Simulation summary

Crystal, Symmetry, Method, Result
MgCrVP2O8F2, #2, Boltzmann equation in the hybrid HSE06, fraction of the lattice thermal conductivity due to wave-like tunneling at 300 K with the HSE06 hybrid functional 5.00 %; mean relative phonon linewidth at 300 K (HSE06) 1.7 %
CuSr2O2F2, #139, Boltzmann equation in the hybrid HSE06, fraction of the lattice thermal conductivity due to wave-like tunneling at 300 K with the HSE06 hybrid functional 5.00 %; mean relative phonon linewidth at 300 K (HSE06) 2.5 %
V2Mg3O8, #166, Boltzmann equation in the hybrid HSE06, fraction of the lattice thermal conductivity due to wave-like tunneling at 300 K with the HSE06 hybrid functional 7.00 %; ratio of largest to smallest principal lattice thermal conductivity at 300 K from the phonon Boltzmann equation at the HSE06 level 1.29; HSE06 Boltzmann-transport lattice thermal conductivity κl along the poorest-conducting direction at 300 K 6.52 W/(m K); mean relative phonon linewidth at 300 K (HSE06) 1.9 %; orientationally averaged κph at T = 300 K from the BTE with HSE06 force constants 7.14 W/(m K)
Bi2Y5O6F9, #36, Boltzmann equation in the hybrid HSE06, fraction of the lattice thermal conductivity due to wave-like tunneling at 300 K with the HSE06 hybrid functional 53 %; mean relative phonon linewidth at 300 K (HSE06) 6.5 %; orientationally averaged κph at T = 300 K from the BTE with HSE06 force constants 1.29 W/(m K)